DFT results

## Ca₇TaSi₄O₁₇F (space group Pc)
r²SCAN results
net magnetization: 0.0 μ_B/atom

## TmRhZn (space group Pnma)
r²SCAN results
remark: 4f moments left out
net magnetization: 0.0 μ_B/atom

## Ca₂₄Co₅GaO₃₆ (space group P3̄)
r2SCAN+U results
remark: the magnetic order is undecided
net magnetization: 0.1 μ_B/atom

## Hf₆N₅ (space group C2/m)
PBEsol results
net magnetization: 0.0 μ_B/atom

## PrIr₂Zn₉ (space group I4₁/amd)
r²SCAN results
remark: 4f moments left out
net magnetization: 0.0 μ_B/atom

## CaTa₄O₁₁ (space group P6₃22)
r²SCAN results
net magnetization: 0.0 μ_B/atom

## Cu₃₂Cd₁₅CoO₆₄ (space group P1)
r2SCAN+U results
remark: the magnetic order is undecided
net magnetization: 0.0 μ_B/atom

## TaCo3 (space group R-3m)
r²SCAN results
net magnetization: 0.5 μ_B/atom

## Ba3Fe2WO9 (space group P63/mmc)
r²SCAN results
net magnetization: 0.0 μ_B/atom

## ZrPd₄Au₄ (space group I4/mmm)
r²SCAN results
net magnetization: 0.0 μ_B/atom

## Mg₈CoAl₁₅O₃₂ (space group R3̄m)
r²SCAN results
net magnetization: 0.0 μ_B/atom

## YIn₂S₄ (space group R3̄m)
r2SCAN+rVV10 results
net magnetization: 0.0 μ_B/atom

## Sr₃Ta₆Si₄O₂₆ (space group P6̄2m)
r²SCAN results
net magnetization: 0.0 μ_B/atom

## Ca₂SiSe₄ (space group Pnma)
r2SCANh results
net magnetization: 0.0 μ_B/atom

## Ti₂Mo₄Si₅ (space group Ibam)
r²SCAN results
net magnetization: 0.0 μ_B/atom

## SmBi₂O₄Br (space group P4/mmm)
HSEsol results
remark: 4f moments left out
net magnetization: 0.0 μ_B/atom

## Y₅Hf₃N₈ (space group R3̄m)
r2SCAN+rVV10 results
net magnetization: 0.0 μ_B/atom

## TiMo₃ (space group Immm)
r²SCAN results
net magnetization: 0.0 μ_B/atom

## Sb4SiTe7 (space group P-3m1)
optB86b-vdW results
net magnetization: 0.0 μ_B/atom

## SrMg₂₈CdZn₂O₃₂ (space group I4/mmm)
r2SCANh results
net magnetization: 0.0 μ_B/atom

## ordered Sr₀.₂₅Ca₀.₇₅O (space group R3̄m)
HSE06 results
net magnetization: 0.0 μ_B/atom

## YMnIr (space group Imma)
r2SCAN+rVV10 results
net magnetization: 0.0 μ_B/atom

## NaNbS₆ (space group Cc)
r²SCAN results
net magnetization: 0.0 μ_B/atom

## GdGa₃ (space group P6₃/mmc)
r²SCAN results
net magnetization: 0.0 μ_B/atom

## Ca₇Ag₁₆CuTe₁₆ (space group Cm)
HSEsol results
net magnetization: 0.0 μ_B/atom

## TaGa₂ (space group Cmmm)
r²SCAN results
net magnetization: 0.0 μ_B/atom

## keatite (silica) (space group P4₃2₁2)
r²SCAN results
net magnetization: 0.0 μ_B/atom

## Zr₂Co₁₂P₇ (space group P6̄)
r²SCAN results
net magnetization: 0.3 μ_B/atom

## Pt₆InSn (space group Fm3̄m)
r²SCAN results
net magnetization: 0.0 μ_B/atom

## TaBeGa (space group C2/m)
r²SCAN results
net magnetization: 0.0 μ_B/atom

## TlIn₅S₇ (space group P2₁/m)
r²SCAN results
net magnetization: 0.0 μ_B/atom

## Sc₃Hf₂Si₄ (space group P4₁2₁2)
r²SCAN results
net magnetization: 0.0 μ_B/atom